Computed values

crystal, symmetry, case, theory, remark, result
CrVF₆, No. 148, -, PBEsol+DMFT, -, theoretical bandgap 2.2 eV
Hg3CdS2Se2, Cmm2, on the lattice of Hg3ZnS2Se2, AM05, -, theoretical bandgap 0.0 eV
ScCsSe₂O₈, No. 164, -, HSE06, doubtful, hole effective mass (harmonic mean over directions) 2.788 m_0
TiAuAl, No. 194, "(10-10) in-plane biaxial strain of +1.5%, no out-of-plane cell relaxation", MS-PBEl, -, density of states N(E) averaged over approximately E_F ± 0.2 eV 0.881 states/eV per atom; energy relative to the unstrained structure 6.809 meV per atom; avg. in-plane stress (+ = tension) 4.418 GPa
C₁₄H₁₀As₄, No. 2, -, revPBE0, -, theoretical bandgap 2.3 eV
Ca₂V₂Ni₁₁Pd, No. 139, under 2 GPa pressure, PBEsol, -, mean atomic volume 12 Å³/atom
RuPtCuAl, F-43m, -, PBEsol, -, ρ_calc 11.74 g/cm³; average nearest-neighbor distance 2.609 Å; unit-cell parameter a 6.026 Å; Cu-site bond length averaged over the 8 nearest neighbours 2.609 Å
indium monobismuthide, No. 129, "(100) in-plane biaxial strain of +4.5%, no out-of-plane cell relaxation", r2SCAN, -, theoretical bandgap 0.0 eV
In5SbAs4, I4/mmm, at 2 GPa, r2SCAN, -, theoretical bandgap 0.0 eV
Ti₂VRuN₄, No. 187, -, LDA, -, density of states N(E) averaged over approximately E_F ± 0.2 eV 0.350 states/eV per atom
Y₄BiSb₃, No. 65, -, PBEsol, -, mean atomic volume 29 Å³/atom
RhAgCuAl₅, No. 156, -, PBEsol, -, density of states N(E) averaged over approximately E_F ± 0.2 eV 0.344 states/eV per atom
BaTaCoO₆, No. 149, parallel spin configuration, optB86b-vdW, doubtful: the cell isn't fully relaxed, total magnetic moment per atom 0.2 μB per atom
HfCo₆Sn, No. 123, -, PET-OMat-S (machine-learned potential), without LO-TO splitting, highest-frequency Γ mode without LO–TO splitting 243 cm⁻¹
Au₂InSn, No. 160, -, PBEsol, -, E_f -0.1 eV atom⁻¹
HfPdNiAl, No. 216, -, PBEsol, -, mean atomic volume 15 Å³/atom
HfTiGe₂O₈, No. 82, +0.8% isotropic strain within the (001) plane, HSE06, -, strong-absorption onset (α = 10 μm⁻¹) 4.321 eV; reflectivity R(λ = 589 nm) 13.79 %; n(589 nm) 2.182; extinction coefficient κ (λ = 589 nm) 0.000; n(193 nm) 2.521; extinction coefficient κ (λ = 193 nm) 0.875
Hg₃SnSe₃Te, No. 38, -, HSE06, -, density of states N(E) averaged over approximately E_F ± 0.2 eV 0.203 states/eV per atom
CsKH₂Br₄, No. 97, -, HSE06, -, theoretical bandgap 5.5 eV
HfTi₃N₂, No. 99, +1.5% uniaxial deformation along [001], r2SCAN, -, mean atomic volume 13 Å³/atom
rhodium aluminide, No. 198, -, r2SCAN, -, polycrystalline P-wave velocity 6.341 km/s; polycrystalline shear wave velocity 3.389 km/s; θ_D from elastic constants 470.7 K
In3Ga3N2As4, P3m1, -, r2SCAN, -, mean atomic volume 21 Å³/atom
beta′-AgCd, -, +0.75% isotropic strain within the (001) plane, r2SCAN, -, softest optical mode frequency at q = 0 (negative if unstable) 126.9 cm⁻¹
Mn3Au11, C2/m, -, r2SCAN, doubtful: it includes the strain energy of another functional's geometry, E_f -0.2 eV atom⁻¹
Ga2AlN3, C222, -, HSE06, -, E_f -0.9 eV atom⁻¹
BeZn₅Te₆, No. 156, -, PET-OMat-S (machine-learned potential), -, mean atomic volume 28 Å³/atom
La2Rh4FeAs3, P-4m2, -, r2SCAN+SOC, -, total magnetic moment per atom 0.3 μB per atom
Y2Pt3Pd3, Pmmm, +2% biaxial strain in the (001) plane, PBEsol, -, density of states N(E) averaged over approximately E_F ± 0.2 eV 0.730 states/eV per atom; energy relative to the unstrained structure 7.219 meV per atom; avg. in-plane stress (+ = tension) 3.494 GPa
PtCo₄Ni₃, No. 25, -2% isotropic strain within the (010) plane, PBEsol, -, theoretical bandgap 0.0 eV
NbMo, No. 44, -, LDA, -, E_f -0.1 eV atom⁻¹
Ti3PtAu2, P4/mmm, -, WC, -, total magnetic moment per atom 0.1 μB per atom
Mg₃NbAu₄, No. 123, +1% isotropic strain within the (001) plane, HISS+SOC, -, theoretical bandgap 0.0 eV